Crystal, Symmetry, Case, Method, Remark, Energy of formation [eV/atom], lab value
Ca2 Sr5, No. 12, -, PET-OMAD-S (machine-learned potential), -, 0.01, -
Bi2 La3 Te1, No. 71, -, r2SCAN+D3(BJ)-ATM+SOC, doubtful: it includes the strain energy of another functional's geometry, -1.50, -
Al1 Mn5, No. 65, -, DFT-r2SCAN, doubtful: it includes the strain energy of another functional's geometry, 0.13, -
Mo1 Pt2, No. 71, -, DFT-HSE06, doubtful: it includes the strain energy of another functional's geometry, -0.42, -
CrRu2, C2/m, -, DFT-r2SCAN, -, 0.15, -
Al4 Ti2 Y1, No. 139, -, PET-OMat-S (machine-learned potential), -, -0.44, -
CdCl2-type magnesium chloride, -, -, rSCAN, doubtful: it includes the strain energy of another functional's geometry, -2.17, formation enthalpy -641.32 kJ/mol (298.15 K)
PtPd6Au2, C2/m, -, DFT-HSE06, doubtful: it includes the strain energy of another functional's geometry, -0.06, -
Hf6 N7 Ti1, No. 139, -, DFT-PBEsol, -, -1.87, -
Ir2 Sn1, No. 62, -, PET-MAD-S 1.6 (machine-learned potential), -, 0.03, -
Hf2 S10 Sn1 Zr2, No. 12, "atomically thin sheet, 1 layer", r2SCAN+D3(BJ), -, -1.53, -
KIBr2, R-3m, -, SevenNet-0 (machine-learned potential), -, -1.06, -
Co1 Zn1 Zr1, No. 189, -, DFT-r2SCAN, "doubtful: the cells may be in different spin or electronic states, so their differences needn't come from the stated change", -0.24, -
C7 Ge2 Hf1 Si4, No. 8, -, DFT-r2SCAN, -, -0.09, -
Mg2In7, P-31m, -, DFT-PBEsol, -, -0.04, -
Al4 As5 In4 N2 P1, No. 8, -, DFT-r2SCAN, -, -0.41, -
Mg1 Te5 Y4, No. 87, -, DFT (LDA), doubtful: it includes the strain energy of another functional's geometry, -1.29, -
Co1 Ni1 Ti1 Zn1, No. 119, -, vdW-DF-C09, doubtful: it includes the strain energy of another functional's geometry, -0.45, -
H1 I2 Rb1, No. 140, -, DFT-HSE06, -, -0.89, -
TaCoTe5, Cmcm, "sheet, 1 layer", DFT-HSE06, doubtful: it includes the strain energy of another functional's geometry, -0.26, -
Al1 Ba1 F6 Li1, No. 149, -, SCAN+rVV10, doubtful: it includes the strain energy of another functional's geometry, -3.92, -
Br4 Cl1 I3, No. 44, -, r2SCAN+D3(BJ), -, -0.33, -
Al1 Au1, No. 140, -, DFT-r2SCAN, -, -0.34, Al1 Au1 (phase not stated): formation enthalpy -18.5 kcal/mol (298 K)
Be2 Se5 Zn3, No. 160, -, DFT-HSE06, -, -0.85, -